r²SCAN+rVV10 predicts that YHCl (space group R-3m) has a V/N of 18.4 A^3/atom.
strained cells' stresses (r²SCAN+rVV10) gives Na₂ThSb₂ (space group P-3m1) (temperature: 600, carriers: holes, doping: 19) a longitudinal modulus M passed to AMSET of 69 GPa.